Simulation summary

HSE06 on r2SCAN geometries gives an In atom (bonded to 5 O; to 6 O without the defect; 2.16 Å from the defect) at an O vacancy (charge 0; the missing O was bonded to 2 In and 2 Zn; nearest metals In at 2.0 Å, In at 2.2 Å, Zn at 2.6 Å, Zn at 3.1 Å and In at 3.7 Å) in a-InGaZnO (In:Ga:Zn = 2:1:2) (remark: such values missed their lab check, which had only other elements; a learned potential made the glass; it may ionize in a larger cell) a ¹¹⁵In C_Q of 173 MHz.
HSE06 gives Si-site Ni in 4H-SiC (4H polytype, charge -1, spin 3/2, on the hexagonal site of Si, about C3v symmetry, nucleus: C with 4 Si at 1.88 to 1.90 Å, 4.77 Å from the atom with the most spin, mean of 3 alike) a smallest-magnitude principal value of the ¹³C hyperfine tensor of 1.95 MHz, a ¹³C hyperfine principal value A2 (intermediate in magnitude) of 1.96 MHz, a largest-magnitude principal value of the ¹³C hyperfine tensor of 3.42 MHz and a core-polarization contribution to the ¹³C isotropic hyperfine coupling constant of -0.33 MHz.
binary-encounter-Bethe (BEB) theory on Hartree-Fock orbitals with an ωB97M-V threshold predicts that gaseous Ni(CO)2(NCMe) (name: (acetonitrile)dicarbonylnickel) (remark: not checked against measurements; its ionization threshold is unsure; Hartree-Fock's electronic state may differ from DFT's) has a maximum total electron-impact ionization cross section of 14.4 Å² and an energy of the electron-impact ionisation cross-section maximum of 100 eV.
LDA gives Pb-doped rutile TiO2 with 1 Pb replacing Ti and 1 O vacancy per 8 formula units (lowest arrangement found, stress-free, space group Cm, the ideal rutile cell's axes a ≤ b) (remark: not checked against measurements; the rutile cell is partly reconstructed; the cell is polar, so this may be a frozen ferroelectric's response; undoped rutile TiO2 comes out much too soft; includes local shifts around the defects) a polarization P from ionic displacements and formal charges of 26.5 μC cm⁻².